{"formula": "WMo (010) surface", "sg": "Cmmm", "case": "slab thickness = 6.7 Å", "xc": "DFT-LDA", "remark": "doubtful: it includes the strain energy of another functional's geometry", "surface formation energy [J/m2]": 3.66}
{"formula": "Sc3InGa2N6", "sg": "Cm", "case": "carbon at the nitrogen position (next to 1 Ga and 5 Sc), 1-in-12 replacement", "xc": "DFT (PBE)", "remark": "doubtful: it includes the strain energy of another functional's geometry", "energy of substitution [eV]": 3.91}
{"formula": "Zr4Si5Ge3", "sg": "Cm", "xc": "DFT (PBEsol)", "volume [Å³ per atom]": 16.9}
{"formula": "GeSSe", "case": "neutral Se-on-Ge antisite in a sheet, under -1% of biaxial strain in its plane, 36-atom cell", "xc": "DFT-LDA", "remark": "doubtful", "electron affinity (EA) [eV]": 5.81}
{"formula": "hafnium titanate (001) surface", "sg": "P2/c", "case": "slab thickness = 5.1 Å", "xc": "SevenNet-l3i5 (machine-learned potential)", "surface formation energy [J/m2]": 1.00}
{"formula": "Bh CoPt (11-20) surface", "sg": "P-6m2", "case": "slab thickness = 6.7 Å", "xc": "DFT (PBEsol)", "DOS within ~0.2 eV of EF [states/eV per atom]": 1.379, "spin polarisation near the Fermi level [%]": -71.03, "maximum local spin moment [μ_B]": 1.983}
{"formula": "NaLaHfZrO6", "sg": "I-4", "xc": "DFT (PBEsol)", "volume [Å³ per atom]": 13.2}
{"formula": "BiSb3S3Te3", "case": "neutral sulfur vacancy (next to 2 Bi and 1 Sb) in a sheet, simulation box of 20 atoms", "xc": "LAK", "remark": "doubtful", "VBM depth below vacuum [eV]": 4.96}
{"formula": "SRO", "sg": "Imma", "case": "calcium at the strontium position, 1-in-6 replacement", "xc": "r2SCAN meta-GGA", "remark": "doubtful: it includes the strain energy of another functional's geometry", "energy of substitution [eV]": 0.11}
{"formula": "GeBi2Te4", "sg": "I-4m2", "xc": "PET-OMAD-S (machine-learned potential)", "ω_max(Γ) of the simulation cell [cm^-1]": 109.5}
{"formula": "C54 titanium digermanide", "case": "neutral titanium vacancy, Ge-rich limit, 36-atom supercell", "xc": "r2SCAN meta-GGA", "ΔEf [eV]": 2.08}
{"formula": "PdAu", "sg": "R-3m", "case": "copper at the palladium position, 1-in-16 replacement", "xc": "DFT (PBE)", "DOS within ~0.4 eV of EF [states/eV per atom]": 0.624}
{"formula": "CaInAlO4", "sg": "R3m", "xc": "MACE-MPA-0 (machine-learned potential)", "remark": "without LO-TO splitting", "top zone-centre optical mode [cm^-1]": 682}
{"formula": "Hf5ZrN6", "sg": "P-62m", "xc": "PET-MAD-S 1.6 (machine-learned potential)", "volume [Å³ per atom]": 11.6}
{"formula": "Mg2H2O3", "sg": "P-3m1", "case": "N substituting for O (6-fold site), 1 in 12", "xc": "r2SCAN+D3(BJ)", "a-axis lattice constant [Å]": 3.071, "lattice parameter c [Å]": 7.182, "mean distance between the dopant and its 6 nearest neighbours [Å]": 2.163, "volume change per atom [%]": 2.017}
{"formula": "Mg2CoO4", "sg": "Fd-3m", "case": "nickel at the cobalt position, 1-in-4 replacement", "xc": "DFT (PBE)", "total magnetic moment per cell [μ_B]": 1.011, "maximum local spin moment [μ_B]": 3.031}